With rev-vdW-DF2, we obtain for SiH$_{2}$I$_{2}$(ads) → SiH$_{2}$I(ads) + I(ads) on Me-amd-precovered (1.9 nm⁻²) Ni/Si-terminated NiSi(111) (1.54 nm² cell, Me-amd: N,N'-dimethylacetamidinate) (remark: this method missed its lab check on clean surfaces' barriers; the layer rearranges into a higher form than its reference, and a lower one may exist; the saddle has no imaginary mode on a rigid slab; the search may have missed a lower arrangement of the layer; the barrier may be too low, as DFT didn't follow the whole path) a reverse reaction barrier with respect to separately adsorbed products of 1.34 eV.

With r²SCAN+rVV10//rev-vdW-DF2, we obtain for the reaction Si$_{3}$H$_{8}$* → SiH$_{3}$SiH$_{2}$* + SiH$_{3}$* on Si-terminated tetragonal WSi$_{2}$(112) precovered with 4.8 CH$_{3}$ per nm² (1.24 nm² cell) (remark: the same calculation in rev-vdW-DF2 missed its lab check on clean surfaces' barriers; the layer rearranges into a higher form than its reference, and a lower one may exist; the barrier may be too high, as the path starts above the reactants' lowest state; DFT didn't follow the whole path) a reverse reaction barrier with respect to separately adsorbed products of 1.43 eV.

With rev-vdW-DF2, we obtain for SiH$_{2}$Cl$_{2}$* → SiHCl$_{2}$* + H* on Si-terminated C54-TiSi$_{2}$(111) with 5.9 I/nm² preadsorbed (1.36 nm² cell) (remark: this method missed its lab check on clean surfaces' barriers; the surface itself rearranges; an adsorbed state may be short-lived; the layer has a lower arrangement that the search missed; counts from the reactant's rearranged layer; the top may be too high, as its layer is in a higher form than the reactant's) a reverse reaction barrier with respect to separately adsorbed products of 1.03 eV.

With optB88-vdW//rev-vdW-DF2, we obtain for the SiH$_{3}$CH$_{3}$* → SiH$_{2}$CH$_{3}$* + H* step on Si-terminated t-MoSi$_{2}$(112) at a C$_{6}$H$_{6}$ precoverage of 1.8 nm⁻² (1.65 nm² cell) (remark: the same calculation in rev-vdW-DF2 missed its lab check on clean surfaces' barriers; an adsorbed state may be short-lived) a reverse reaction barrier with respect to separately adsorbed products of 1.26 eV.

Calculations on the reaction AlH(CH3)2* → Al(CH3)2* + H* on Al-terminated Al3Ti(110) precovered with 3.6 CH3CH(CH3)O per nm² (1.4 nm² cell) with RPBE//rev-vdW-DF2 (remark: the layer rearranges into a higher form than its reference, and a lower one may exist; an adsorbed state may be short-lived; the barrier may be too low, as DFT didn't follow the whole path) yield a reverse reaction barrier with respect to separately adsorbed products of 1.49 eV.

With rev-vdW-DF2, we obtain for the loss of one H atom from adsorbed Si$_{2}$H$_{6}$ to the Ru(0001) surface, leaving SiH$_{3}$SiH$_{2}$* and H*, at a fluorine precoverage of 11.8 atoms per nm² (1.02 nm² cell) (remark: this method missed its lab check on clean surfaces' barriers; an adsorbed state may be short-lived; the barrier may be too high, as the path starts above the reactants' lowest state; an earlier saddle may be higher) a reverse reaction barrier with respect to separately adsorbed products of 0.85 eV.

With optB88-vdW//rev-vdW-DF2, we obtain for HCHO* → CH$_{2}$* + O* on acac-precovered Mo(110) (2.3 acac/nm²) (1.75 nm² cell, acac: acetylacetonate) (remark: the same calculation in rev-vdW-DF2 missed its lab check on clean surfaces' barriers; the layer rearranges into a lower form than its reference; the layer has a lower arrangement that the search missed) a reverse reaction barrier with respect to separately adsorbed products of 2.18 eV.

With RPBE//rev-vdW-DF2, we obtain for SiH$_{3}$Cl* scission to SiH$_{2}$Cl* + H* on Si-terminated IrSi (011) (axis convention b < a < c) precovered by 5.1 F nm⁻² (1.57 nm² cell) a reverse reaction barrier with respect to separately adsorbed products of 1.05 eV.